Calculations on an isolated N2 molecule on unsupported graphene with a V_10 pore (two fused hexagons removed) terminated by 8 H atoms, one per edge atom with HSE06-D3(BJ) on r²SCAN+rVV10 geometries (remark: r2SCAN+rVV10 missed its lab check on the few such cases measured; partly strain, at r2SCAN+rVV10's lattice constant) yield a saddle-point energy for passage through the sheet, referenced to the gas phase of 0.352 eV and a ΔE‡ for passage through the sheet from the physisorption well of 0.48 eV.